First-principles data

| Crystal | Symmetry | Case | Method | Remark | ΔV$_{atom}$/V$_{atom}$ [%] |
|---|---|---|---|---|---|
| trigonal Ti$_2$VCN$_2$ | P$\bar{3}$m1, trigonal | Bi replacing vanadium (Bi$_{\mathrm{V}}$), 1 in 4 | GGA-PBE | doubtful | 8.024 |
| monoclinic SrZrNb$_2$O$_8$ | C2, monoclinic | As replacing O (As$_{\mathrm{O}}$) (site 1 of 4), 6.25% As | GGA-PBE | - | 13.26 |
| trigonal Cd$_2$SSe | P3m1, trigonal | Ga replacing Cd (Ga$_{\mathrm{Cd}}$) (next to 1 S and 3 Se), 25% Ga | GGA-PBEsol | doubtful | -2.171 |
| FeCo5 | Cm | Ru substituting for Co (site 6 of 10), 3.33% Ru | GGA-PBEsol | doubtful: the cell may not be fully relaxed | 0.816 |
| cubic Cr | Im$\bar{3}$m, cubic | Fe on a lattice site (Fe$_{\mathrm{Cr}}$), 1 in 32 | GGA-PBE | doubtful | -0.108 |
| rhombohedral BiRuO$_3$ | R3c, rhombohedral | Pd replacing Ru (Pd$_{\mathrm{Ru}}$), 25% Pd | GGA-PBEsol | doubtful | 2.660 |
| cubic IrO$_2$ | Pa$\bar{3}$, cubic | Al replacing Ir (Al$_{\mathrm{Ir}}$), 25% Al | r²SCAN | doubtful | -3.686 |
| rhombohedral TiCrC$_2$ | R$\bar{3}$m, rhombohedral | P replacing C (P$_{\mathrm{C}}$), 1 in 14 | GGA-PBE | doubtful | 3.971 |
| cubic TiO$_2$ | Fd$\bar{3}$m, cubic | F replacing O (F$_{\mathrm{O}}$), 25% F | GGA-PBE | doubtful | 6.613 |
| cubic Li$_3$NbS$_4$ | P$\bar{4}$3m, cubic | As replacing S (As$_{\mathrm{S}}$), 12.5% As | r²SCAN | doubtful | 1.083 |
| orthorhombic tridymite (SiO$_2$) | C222$_1$, orthorhombic | As replacing O (As$_{\mathrm{O}}$) (site 2 of 3), 12.5% As | GGA-PBEsol | doubtful | 8.652 |
| perovskite BaSnO$_3$ | - | Au replacing Ba (Au$_{\mathrm{Ba}}$), 25% Au | r²SCAN | - | -0.647 |